Simulation summary

Formula  Symmetry  Method  Remark  Calculated largest eigenvalue gap in the neighborhood of the Fermi level [eV]  Calculated ε(lowest unoccupied) − ε(highest occupied) [eV]
Sn2Pb3S3Se2  Cm  B3PW91  doubtful  0.785  0.785